When a (110) slab of VNiO4 (C2/m) (10.5 Å thin film) is calculated with DFT-PBEsol, the average DOS within approximately ±0.2 eV of the Fermi level is 0.271 states/eV per atom, the spin polarization near E_F is 83.54 % and the highest spin moment of any atom is 0.667 Bohr magnetons.
We ran DFT-r2SCAN on Cs substituting for Ba in Li2BaCaP2 (P-3m1) (1 in 4) and found that its substitution energy E_sub is 2.69 eV.
When a (10-11) slab of In4PdPt2 (R-3m) (10.8 Å thin film) is calculated with DFT-r2SCAN, the surface energy is 0.80 J/m^2.
We ran PET-MAD-S 1.6 (machine-learned potential) on a neutral zirconium vacancy (V_{Zr}) (site 1 of 2) in WTa2Zr2C5 (Cm) (vs. pure elements, 30 atoms/cell) and found that its ΔE_f is 5.51 eV.
When an iron-on-nickel substitution (Fe_{Ni}) (5-fold site) in Ni3CoY2As4 (C222) (1-in-9 replacement) is calculated with DFT-PBEsol (remark: doubtful: it relaxed to a cell whose proportions differ from the given one's by over 8%), the average DOS within approximately ±0.4 eV of the Fermi level is 0.545 states/eV per atom, the spin polarization near E_F is -14.25 %, the total spin magnetic moment of the cell is 2.295 Bohr magnetons and the highest spin moment of any atom is 0.688 Bohr magnetons.
We ran DFT-HSE06 on a neutral O interstitial in La4Pt (I4/m) (25-atom cell, from the pure elements) (remark: doubtful: it includes the strain energy of another functional's geometry) and found that its ΔE_f is -5.17 eV.
When the (100) surface of TiMo2Ga2 (P4/mbm) (16.7 Å film) is calculated with DFT-HSE06, the work function Φ is 4.21 eV.
We ran HSE12s on a (001)-oriented film of Se (about 11 Å thick, with sulfur in place of the outermost selenium) and found that its average DOS within approximately ±0.2 eV of the Fermi level is 0.146 states/eV per atom.
When Ni2Pt3Co2 (R3m) is calculated with PET-OMat-S (machine-learned potential), the formation energy per atom is 0.01 eV per atom.
We ran PET-MAD-S 1.6 (machine-learned potential) on the (010) surface of RbCl2F (Cm) (11.5 Å film) and found that its surface energy is 0.13 J/m^2.
When ZnBiO3 (P-1) is calculated with DFT-r2SCAN, the lattice parameter along the a axis is 5.495 angstrom, the lattice parameter b is 5.685 angstrom and the unit-cell parameter c is 7.997 angstrom.
We ran DFT-r2SCAN on a (100) slab of VCsSe2 (C2/c) (10.5 Å thin film) and found that its average DOS within approximately ±0.2 eV of the Fermi level is 0.451 states/eV per atom, its spin polarization near E_F is 99.97 % and its highest spin moment of any atom is 2.042 Bohr magnetons.
We ran HSE03 on a neutral O interstitial in BaIr2 (P4332) (24-atom cell) and found that its average DOS within approximately ±0.4 eV of the Fermi level is 0.509 states/eV per atom.
When a (11-20) slab of KFrCl2 (R-3m) (11.7 Å thin film) is calculated with DFT-PBEsol, the E_vac − E_VBM is 5.53 eV.
When a zirconium-on-scandium substitution (Zr_{Sc}) in TiSc4N4 (I4/m) (1-in-16 replacement) is calculated with SevenNet-0 (machine-learned potential), the substitution energy E_sub is 0.46 eV.
When a (001) slab of AgKF3 (Pnma) (12.0 Å thin film) is calculated with DFT (LDA) (remark: doubtful: it includes the strain energy of another functional's geometry), the surface energy is 0.40 J/m^2.
We ran DFT-r2SCAN on Hg substituting for Al (next to 1 As and 3 P) in In2Al2P3As (P3m1) (1 in 8) and found that its lattice parameter along the a axis is 4.059 angstrom, its unit-cell parameter c is 13.42 angstrom, its average nearest-neighbor distance at the 4-coordinate dopant site is 2.580 angstrom and its relative change in mean atomic volume is 1.088 %.
We ran DFT (LDA) on Te substituting for Ge in α-GeSe (Pnma) (1 in 16) (remark: doubtful: it includes the strain energy of another functional's geometry) and found that its substitution energy E_sub is 1.40 eV.
We ran DFT-r2SCAN on Br substituting for S (site 3 of 3) in a sheet of N2S3Cl2 (1 in 15) and found that its total spin magnetic moment of the cell is 1 Bohr magnetons and its highest spin moment of any atom is 0.164 Bohr magnetons.
When a gallium-on-indium substitution (Ga_{In}) in In2FeY6 (P-62m) (1-in-6 replacement) is calculated with DFT-r2SCAN, the lattice parameter along the a axis is 8.547 angstrom, the unit-cell parameter c is 3.952 angstrom, the average nearest-neighbor distance at the 9-coordinate dopant site is 3.203 angstrom and the relative change in mean atomic volume is -1.127 %.
When ordered Ta2.5Nb0.5Te4 (Pm) is calculated with DFT-r2SCAN, the formation energy per atom is -0.38 eV per atom.
When a neutral oxygen vacancy (V_{O}) (site 2 of 4) in Al4ZnO7 (C2/c) (48-site supercell) is calculated with DFT-HSE06, the computed largest E_g near the Fermi energy is 4.401 eV and the computed electronic gap between occupied and empty levels is 4.401 eV.
When a (110) slab of Nb3Ti4 (I4/mmm) (11.5 Å thin film) is calculated with r2SCAN+D3(BJ), the average DOS within approximately ±0.2 eV of the Fermi level is 1.501 states/eV per atom.
When a neutral oxygen vacancy (V_{O}) (site 1 of 3) in FeTeO3F (P21/c) (vs. pure elements, 48 atoms/cell) is calculated with DFT-PBEsol (remark: not the ground state), the ΔE_f is 2.78 eV.
We ran DFT-PBEsol on a (110) slab of CuSc2Y (Cmcm) (12.7 Å thin film) and found that its work function Φ is 3.34 eV.
We ran DD-r2SCANH on a neutral O vacancy in Ca2BiTaO6 (R-3) (30-atom cell) (remark: doubtful: the cells may differ in a second way, such as a distortion that only some of them made, so their differences needn't come from the stated change) and found that its computed largest E_g near the Fermi energy is 2.480 eV and its computed electronic gap between occupied and empty levels is 2.480 eV.
We ran BLYP on a neutral magnesium vacancy (V_{Mg}) (4-fold site) in Mg2SiGeO6 (P1) (vs. pure elements, 30 atoms/cell) (remark: doubtful: it includes the strain energy of another functional's geometry) and found that its ΔE_f is 5.79 eV.
When Zn2Mg2S3Se (P4/mmm) is calculated with AM05, the c33 is 159.6 GPa, the c44 is 47.71 GPa, the polycrystalline Poisson's ratio ν (Hill average) is 0.232, the v_L (polycrystal) is 5.960 km/s, the polycrystalline transverse sound velocity is 3.523 km/s and the Debye temperature (elastic) is 445.4 K.
When a neutral oxygen interstitial defect (O_{i}) in TaZr2Hf2S10 (P-3m1) (vs. pure elements, 45 atoms/cell) is calculated with MACE-MPA-0 (machine-learned potential) (remark: doubtful: it includes the strain energy of another functional's geometry), the ΔE_f is -1.03 eV.
We ran rigid-ion Morse (force field) on Zr2TiSnO8 (Pmma) and found that its Debye temperature (elastic) is 665.2 K.
We ran DFT-r2SCAN on substitutional bismuth (Bi_{In}) in body-centered tetragonal In (1-in-32 replacement) (remark: doubtful: the k-mesh, or the interpolation on it, may be too coarse) and found that its lattice parameter along the a axis is 3.236 angstrom and its unit-cell parameter c is 5.058 angstrom.
We ran SOGGA on ZrTa2Si2 (P4/mbm) and found that its average DOS within approximately ±0.2 eV of the Fermi level is 0.246 states/eV per atom.